DFT results

VMnGa (space group I4mm) by r2SCAN => density of states within about 0.4 eV of the Fermi energy 0.768 states/eV per atom
Y2Ir3GaSi4 (space group P-4m2), neutral Si vacancy (site 3 of 3), 30-atom cell, from the pure elements by HSE06 (remark: doubtful: it includes the strain energy of another functional's geometry) => formation energy E<sub>f</sub> 1.40 eV